DFT results

When the (101) surface of Y3Ru2In (space group P4/mmm) (9.8 Å film) is calculated with DFT-HSE06 (remark: doubtful: it includes the strain energy of another functional's geometry), the surface formation energy is 1.6 J m⁻². When the CsCaInBr6 (11-20) surface (space group P312) (3.6 Å film) is calculated with DFT-r2SCAN, the surface formation energy is 0.1 J m⁻². We ran SG4 on the K2NiF4-type C2S (100) surface (7.1 Å film) and found that its surface formation energy is 1.2 J m⁻². We ran r2SCAN+D3(BJ)-ATM on the LaRhGe2 (001) surface (space group Cmcm) (8.7 Å film) and found that its surface formation energy is 1.3 J m⁻². When the MgV4S8 (001) surface (space group F-43m) (4.9 Å film) is calculated with DFT-r2SCAN, the surface formation energy is 0.4 J m⁻². We ran DFT-PBEsol on the (010) surface of SrAuIn (space group Pnma) (4.7 Å film) and found that its surface formation energy is 0.8 J m⁻². When the Hf2Pd3In (10-10) surface (space group P-3m1) (4.0 Å film) is calculated with DFT-r2SCAN, the surface formation energy is 1.6 J m⁻². When the InBiO4 (010) surface (space group Cmmm) (10.6 Å film) is calculated with MACE-MPA-0 (machine-learned potential), the surface formation energy is 0.3 J m⁻². We ran PET-OMAD-S (machine-learned potential) on the PtPd4Cu4 (001) surface (space group I4/mmm) (5.6 Å film) and found that its surface formation energy is 1.8 J m⁻². We ran PET-OMat-S (machine-learned potential) on the NaZrS2 (11-20) surface (space group R-3m) (5.4 Å film) and found that its surface formation energy is 0.7 J m⁻². We ran HISS on the CuIn (100) surface (space group I4/m) (14.1 Å film) (remark: doubtful: it includes the strain energy of another functional's geometry) and found that its surface formation energy is 0.9 J m⁻². We ran DFT-PBEsol on the AuIn8 (100) surface (space group I4/mmm) (14.7 Å film) (remark: doubtful: the cells may differ in a second way, such as a distortion that only some of them made, so their differences needn't come from the stated change) and found that its surface formation energy is 0.5 J m⁻². We ran r2SCAN+SOC on the Ti2IrSi2 (010) surface (space group C2/m) (5.8 Å film) (remark: doubtful: it includes the strain energy of another functional's geometry) and found that its surface formation energy is 2.4 J m⁻². When the LaPtAs (110) surface (space group I4_1md) (4.5 Å film) is calculated with PET-OMat-S (machine-learned potential), the surface formation energy is 0.9 J m⁻². When the YH2Cl (11-20) surface (space group P6/mmm) (3.8 Å film) is calculated with DFT-PBEsol, the surface formation energy is 0.5 J m⁻². When the HfCoSi (100) surface (space group I4/mmm) (3.7 Å film) is calculated with r2SCAN+rVV10, the surface formation energy is 2.8 J m⁻².